Calculated properties

With r²SCAN, we obtain for Al on In's site near the interface of amorphous HfO2 on amorphous In2O3 (3.0 Å into the amorphous In2O3 from interface 1) (remark: one site in one model; one charge is only metastable; the glass itself may hold the carrier; the same calculation in HSE06 missed its lab check) a transition level above valence band of amorphous In2O3 (+2/+1) of 1.14 eV.